Simulation summary

Calculations on the (111) surface of AuSn2 [Fm-3m] (11.5 Å film) with revPBE (remark: doubtful: it includes the strain energy of another functional's geometry) yield a surface energy σ of 0.2 J m-2.
Calculations on WC-type tantalum arsenide(11-20) (6.8 Å film) with PET-OMat-S (machine-learned potential) yield a surface energy σ of 1.8 J m-2.
Calculations on Ga2AlP3(11-20) [P3m1, trigonal] (7.8 Å film) with DFT-LDA (remark: doubtful: it includes the strain energy of another functional's geometry) yield a surface energy σ of 1.0 J m-2.
With PET-OMAD-S (machine-learned potential), we obtain for NaCd(010) [Pmmn, orthorhombic] (7.8 Å film) a surface energy σ of 0.3 J m-2.
With MACE-MPA-0 (machine-learned potential), we obtain for the (100) facet of silicon dioxide (SiO2) [Pna21, orthorhombic] (5.1 Å film) a surface energy σ of 0.7 J m-2. In experiments on SiO2 (phase not stated), the mean surface energy is 0.287 J/m² (surface free energy in vacuo).
Calculations on wurtzite indium(III) arsenide(10-10) [P63mc, hexagonal] (7.4 Å film) with PET-MAD-S 1.6 (machine-learned potential) yield a surface energy σ of 0.5 J m-2. In experiments on InAs (F-43m), the surface energy is 0.43 J/m² (single crystal, (110) face, indentation).
Calculations on rock-salt indium(III) nitride(110) [Fm-3m, cubic] (11.7 Å film) with revPBE (remark: doubtful: it includes the strain energy of another functional's geometry) yield a surface energy σ of 1.3 J m-2.
Calculations on Al3PAs2(11-20) [P3m1, trigonal] (9.9 Å film) with vdW-DF-cx (remark: doubtful: it includes the strain energy of another functional's geometry) yield a surface energy σ of 1.0 J m-2.
With DFT (PBE), we obtain for FeB-type titanium monosilicide(010) [Pnma, orthorhombic] (3.6 Å film) a surface energy σ of 1.9 J m-2.
Calculations on WMoGe2Si2(010) [Amm2, orthorhombic] (7.0 Å film) with r2SCAN+SOC (remark: doubtful: it includes the strain energy of another functional's geometry) yield a surface energy σ of 2.0 J m-2.
Calculations on GeSiN2O(010) [Cc, monoclinic] (5.6 Å film) with MACE-MPA-0 (machine-learned potential) yield a surface energy σ of 1.7 J m-2.
Calculations on NaBeAs(11-20) [P63/mmc, hexagonal] (5.7 Å film) with DFT (PBEsol) yield a surface energy σ of 1.0 J m-2.
With r2SCAN+rVV10, we obtain for the (010) surface of CoNiF4 [Cmmm] (10.0 Å film) (remark: doubtful: it includes the strain energy of another functional's geometry) a surface energy σ of 0.4 J m-2.
Calculations on SnGe2Te3(010) [Cm, monoclinic] (6.4 Å film) with DFT (PBEsol) yield a surface energy σ of 0.4 J m-2.
Calculations on M'-yttrium tantalate(010) [P2/c, monoclinic] (10.8 Å film) with BLYP (remark: doubtful: it includes the strain energy of another functional's geometry) yield a surface energy σ of 0.5 J m-2.
Calculations on CuAl2-type Ta2Ni(101) (7.7 Å film) with r2SCAN meta-GGA (remark: doubtful: it includes the strain energy of another functional's geometry) yield a surface energy σ of 3.0 J m-2.